DFT results

compound; system; functional; remark; result
NH₂O⁻-induced splitting of Si(OH)₃-OSiH₃ (SiO₂ model cluster) at its Si–O bond under aqueous conditions; 3 further explicit waters, etchant at 1 mol/L, associative path; PBE0-D3(BJ)/SMD//B3LYP-D4; this method missed its lab check; "Gibbs free energy of the reactant complex relative to the separated reactants at 25 °C -34.3 kJ/mol; G(TS1) − G(separated reactants) for Si–O formation at 25 °C 11.6 kJ/mol; Gibbs energy of the addition intermediate at 25 °C measured from the isolated reactants 4.0 kJ/mol; relative free energy of TS2 at 25 °C (Si-O cleavage, separated reactants taken as zero) 32.2 kJ/mol; relative Gibbs energy of the post-reaction complex (25 °C, separated reactants as zero) -15.4 kJ/mol"
oxidation of Ge(GeH₃)(SiH₃)(OH)–SiH₃ (SiGe model cluster) at the Ge–Si bond by CH3COOOH(aq); 3 further explicit waters, etchant at 1 mol/L, multistep oxidation; ωB97M-V/SMD//B3LYP-D4; this method missed its lab check; "Gibbs free energy of the reactant complex relative to the separated reactants at 25 °C 12.0 kJ/mol; G(TS1) − G(separated reactants) for Si–O formation at 25 °C 83.1 kJ/mol; free energy of INT1 (bond still intact) relative to isolated reactants at 25 °C 71.1 kJ/mol; Gibbs energy of the second intermediate relative to the separated reactants (with the bond whole, 25 °C) 56.1 kJ/mol; Gibbs energy of the third transition state relative to the separated reactants (Ge-O forms, Ge-Si breaks and O-O breaks, 25 °C) 69.3 kJ/mol; relative Gibbs energy of the post-reaction complex (25 °C, separated reactants as zero) -432.6 kJ/mol"
neutral hydrolysis of the Zr–N bond of Zr(OH)₃-NH₂ (a model cluster for the oxidized zirconium nitride surface) in water; 3 further explicit waters, in pure water, hydrolysis; LC-ωPBE-D3(BJ)/SMD//B3LYP-D4; "this method missed its lab check; includes the metal's uptake of water; the metal may hold too few waters"; "Gibbs free energy of the reactant complex relative to the separated reactants at 25 °C -102.8 kJ/mol; free energy barrier to Zr–N bond breaking measured from the isolated reactants at 25 °C -54.2 kJ/mol; relative Gibbs energy of the post-reaction complex (25 °C, separated reactants as zero) -79.7 kJ/mol"
the aqueous oxidation of the Si-Si bond of Si(SiH3)2(OH)-SiH3 (a cluster model of silicon) by HO2⁻; 3 further explicit waters, etchant at 1 mol/L, multistep oxidation; LC-ωPBE-D3(BJ)/SMD//B3LYP-D4; this method missed its lab check; "Gibbs free energy of the reactant complex relative to the separated reactants at 25 °C -14.4 kJ/mol; G(TS1) − G(separated reactants) for Si–O formation at 25 °C 23.8 kJ/mol; Gibbs energy of the addition intermediate at 25 °C measured from the isolated reactants 16.7 kJ/mol; TS2 free energy relative to the sum of the isolated reactants (Si-O forms as Si-Si and O-O break with H transfer, T = 25 °C) 38.8 kJ/mol; relative Gibbs energy of the post-reaction complex (25 °C, separated reactants as zero) -520.2 kJ/mol"
aqueous cleavage of the Ga-N bond of [Ga(OH)3-NH2]⁻ (a cluster model of GaN in an alkali) by water; 3 further explicit waters, in pure water, hydrolysis; r2SCAN-D4/SMD//B3LYP-D4; "this method missed its lab check; includes the metal's uptake of water; the metal may hold too few waters"; "Gibbs free energy of the reactant complex relative to the separated reactants at 25 °C -45.9 kJ/mol; free energy barrier to Ga–N bond breaking measured from the isolated reactants at 25 °C -36.4 kJ/mol; relative Gibbs energy of the post-reaction complex (25 °C, separated reactants as zero) -50.4 kJ/mol"
aqueous cleavage of the Ge-H bond of GeH(GeH3)2-H (a cluster model of germanium) by HF with acetic acid; 3 further explicit waters, etchant at 1 mol/L, its parts already together, direct path with no adduct; LC-ωPBE-D3(BJ)/SMD//B3LYP-D4; this method missed its lab check; "Gibbs free energy of the reactant complex relative to the separated reactants at 25 °C 16.4 kJ/mol; free energy barrier measured from the isolated reactants at 25 °C for forming Ge–F and breaking Ge–H with 5 H transfers 136.1 kJ/mol; relative Gibbs energy of the post-reaction complex (25 °C, separated reactants as zero) 18.7 kJ/mol"
B-O bond breaking by aqueous H₃PO₄ etchant in a BF₂-OSi(OH)₃ cluster model of BSG (borosilicate glass); 3 further explicit waters, etchant at 1 mol/L, associative path; PBE0-D3(BJ)/SMD//B3LYP-D4; this method missed its lab check; "Gibbs free energy of the reactant complex relative to the separated reactants at 25 °C 6.7 kJ/mol; ΔG of the first intermediate (adduct) vs. separated reactants at 25 °C -36.8 kJ/mol; Gibbs free energy change from the separated reactants to the second intermediate, an adduct, at 25 °C -17.4 kJ/mol; relative Gibbs energy of the post-reaction complex (25 °C, separated reactants as zero) -27.2 kJ/mol"
bond-breaking attack by aqueous HF, with HCl present, on the Si–O bond of the low-k SiOCH model cluster Si(CH₃)₃–OSiH₃; 3 further explicit waters, etchant at 1 mol/L, its parts already together, direct path with no adduct; ωB97M-V/C-PCM//B3LYP-D4; this method missed its lab check; "Gibbs free energy of the reactant complex relative to the separated reactants at 25 °C 31.8 kJ/mol; Gibbs free energy of the transition state (Si–F formation, Si–O cleavage, 3 H transfers) relative to the separated reactants at 25 °C 80.8 kJ/mol; relative Gibbs energy of the post-reaction complex (25 °C, separated reactants as zero) 14.6 kJ/mol"
the aqueous cleavage of the Si-O bond of Si(OH)3-OSiH3 (a cluster model of SiO2) by water (helped by H3PO4); 3 further explicit waters, etchant at 1 mol/L, associative path; ωB97M-V/SMD//B3LYP-D4; this method missed its lab check; "Gibbs free energy of the reactant complex relative to the separated reactants at 25 °C 13.6 kJ/mol; G(TS1) − G(separated reactants) for Si–O formation at 25 °C 61.9 kJ/mol; ΔG of the first intermediate (adduct) vs. separated reactants at 25 °C 61.8 kJ/mol; Gibbs free energy change from the isolated reactants to the second transition state (hydrogen transfer) at 25 °C 75.5 kJ/mol; Gibbs free energy change from the separated reactants to the second intermediate, an adduct, at 25 °C 75.0 kJ/mol; free energy of adduct intermediate IM3 with respect to the isolated reactants at 25 °C 84.5 kJ/mol"
Si-O scission by H₃PO₄(aq) in Si(OH)₃-OTi(OH)₃ (Ti silicate cluster); 3 further explicit waters, etchant at 1 mol/L, associative path; LC-ωPBE-D3(BJ)/SMD//B3LYP-D4; "this method missed its lab check; includes the metal's uptake of water; the metal may hold too few waters; forms with a further bridge, which can be much lower, were left out"; "Gibbs free energy of the reactant complex relative to the separated reactants at 25 °C 12.8 kJ/mol; G(TS1) − G(separated reactants) for Si–O formation at 25 °C 61.9 kJ/mol; ΔG of the first intermediate (adduct) vs. separated reactants at 25 °C 46.0 kJ/mol; Gibbs free energy change from the isolated reactants to the second transition state (hydrogen transfer) at 25 °C 72.3 kJ/mol; Gibbs free energy change from the separated reactants to the second intermediate, an adduct, at 25 °C 50.1 kJ/mol; Gibbs energy of the third activated complex (breaking of the Si-O bond and transfer of H) minus that of the separated reactants at 25 °C 69.3 kJ/mol"
the aqueous cleavage of the Si-O bond of SiF3-OSiH3 (a cluster model of SiO2) by water (helped by NH4⁺); 3 further explicit waters, etchant at 1 mol/L, associative path; ωB97M-V/C-PCM//B3LYP-D4; this method missed its lab check; "Gibbs free energy of the reactant complex relative to the separated reactants at 25 °C 33.5 kJ/mol; G(TS1) − G(separated reactants) for Si–O formation at 25 °C 37.9 kJ/mol; ΔG of the first intermediate (adduct) vs. separated reactants at 25 °C 25.5 kJ/mol; Gibbs free energy change from the isolated reactants to the second transition state (hydrogen transfer) at 25 °C 35.0 kJ/mol; Gibbs free energy change from the separated reactants to the second intermediate, an adduct, at 25 °C 36.9 kJ/mol; ΔG(TS3, H transfer) vs. separated reactants at 25 °C 52.3 kJ/mol"
the aqueous oxidation of the Ge-Ge bond of GeHF2-GeH3 (a cluster model of germanium) by peracetic acid; 3 further explicit waters, etchant at 1 mol/L, multistep oxidation; r2SCAN-D4/SMD//B3LYP-D4; this method missed its lab check; "Gibbs free energy of the reactant complex relative to the separated reactants at 25 °C 21.4 kJ/mol; Gibbs energy of the addition intermediate at 25 °C measured from the isolated reactants 34.7 kJ/mol; Gibbs energy of the second transition state relative to the separated reactants (2 Ge-O bonds form, Ge-Ge breaks and O-O breaks, 25 °C) 54.1 kJ/mol; relative Gibbs energy of the post-reaction complex (25 °C, separated reactants as zero) -356.7 kJ/mol"
reaction of HCl with Ga(OH)₂(H₂O)–NHGa(OH)₂(H₂O) (model compound for GaN) that cleaves the Ga–N linkage in aqueous solution; 3 further explicit waters, etchant at 1 mol/L, its parts already together, a path on which the metal first binds the new group; r2SCAN-D4/SMD//B3LYP-D4; "this method missed its lab check; includes the metal's uptake of water; the metal may hold too few waters; forms with a further bridge, which can be much lower, were left out"; "Gibbs free energy of the reactant complex relative to the separated reactants at 25 °C -24.2 kJ/mol; Gibbs energy with respect to the infinitely separated reactants of the intermediate with the bond intact and a new group other than water coordinated to the metal at 25 °C -52.5 kJ/mol; relative free energy of TS2 at 25 °C (Ga-N cleavage, separated reactants taken as zero) 1.7 kJ/mol; relative Gibbs energy of the post-reaction complex (25 °C, separated reactants as zero) -64.3 kJ/mol"
HF₂⁻-mediated Si–O bond scission in aqueous Si(OH)₃-OGa(OH)₂(H₂O) (a molecular model of gallium silicate); 3 further explicit waters, etchant at 1 mol/L, associative path; ωB97M-V/C-PCM//B3LYP-D4; "this method missed its lab check; includes the metal's uptake of water; the metal may hold too few waters; forms with a further bridge, which can be much lower, were left out"; "Gibbs free energy of the reactant complex relative to the separated reactants at 25 °C -8.9 kJ/mol; ΔG of the first intermediate (adduct) vs. separated reactants at 25 °C 24.5 kJ/mol; free energy at 25 °C of the second activated complex (2 hydrogen transfers) relative to the sum of the individual reactant free energies 27.5 kJ/mol; Gibbs free energy change from the separated reactants to the second intermediate, an adduct, at 25 °C 1.6 kJ/mol; G_rel of the 3rd TS (Si-O bond-breaking step, T = 25 °C, zero at isolated reactants) 9.6 kJ/mol; relative Gibbs energy of the post-reaction complex (25 °C, separated reactants as zero) -19.7 kJ/mol"
the aqueous cleavage of the Si-Sn bond of Si(OH)3-SnH3 (a cluster model of SiGeSn) by HF2⁻; 3 further explicit waters, etchant at 1 mol/L, associative path; PBE0-D3(BJ)/SMD//B3LYP-D4; this method missed its lab check; "Gibbs free energy of the reactant complex relative to the separated reactants at 25 °C 7.7 kJ/mol; G(TS1) − G(separated reactants) for Si–F formation at 25 °C 46.1 kJ/mol; ΔG of the first intermediate (adduct) vs. separated reactants at 25 °C 27.2 kJ/mol; ΔG(separated reactants → Int2) at 25 °C, with the bond cleaved and a new substituent on the central atom -29.4 kJ/mol; ΔG(TS3, H transfer) vs. separated reactants at 25 °C -13.3 kJ/mol; relative Gibbs energy of the post-reaction complex (25 °C, separated reactants as zero) -81.2 kJ/mol"
aqueous Si-Cl bond hydrolysis in the halogen-etched Si model cluster Si(SiH₃)₃-Cl; 3 further explicit waters, in pure water, associative path; DLPNO-CCSD(T)/CBS//B3LYP-D4 plus ωB97M-V/SMD solvation; this method missed its lab check; "Gibbs free energy of the reactant complex relative to the separated reactants at 25 °C 26.3 kJ/mol; Gibbs energy of the addition intermediate at 25 °C measured from the isolated reactants 30.2 kJ/mol; ΔG‡ of the second TS (Si–Cl scission with H transfer, 25 °C) measured from the separated reactants 39.2 kJ/mol; relative Gibbs energy of the post-reaction complex (25 °C, separated reactants as zero) 19.4 kJ/mol"